DFT results

## θ-Al2O3 (C2/m), F-on-O substitution, charge 0, spin 1/2, on the O site with 3 Al at a mean 1.79 Å, about Cs symmetry, nucleus: Al with 3 O at 1.75 to 1.81 Å and 1 F at 1.97 Å, with the most spin, mean of 2 alike
HSE06 results
remark: this charge is never the stable one; the isotropic part lacks core polarization
aluminum-27 A-tensor principal value closest to zero: 498 MHz
aluminum-27 A-tensor principal value ranked second by magnitude: 498 MHz
largest-magnitude principal value of the ²⁷Al hyperfine tensor: 580 MHz

## wurtzite AlN (P63mc), N antisite on the Al site, charge -3, spin 1/2, about C1 symmetry, nucleus: Al with 4 N at 1.79 to 1.89 Å, 1.79 Å from the atom with the most spin
HSE06 results
remark: the isotropic part lacks core polarization
aluminum-27 A-tensor principal value closest to zero: 43.6 MHz
aluminum-27 A-tensor principal value ranked second by magnitude: 44.6 MHz
largest-magnitude principal value of the ²⁷Al hyperfine tensor: 65.5 MHz